* SmMnB2 (space group Pnma), no spin: r2SCAN meta-GGA bulk modulus 169 GPa
* zinc blende ZnS: HSE06 hybrid DFT theoretical band gap 3.28 eV [measured: band gap 3.6 eV (sphalerite)]
* Ba₅PHF₈ (space group #99): derived from G0W0@HSE06 widening of HSE06's gap by G0W0 1.23 eV
* Pb₂Na₂O₃ (space group #199): HSE06 hybrid DFT volume 17.7 Å³/atom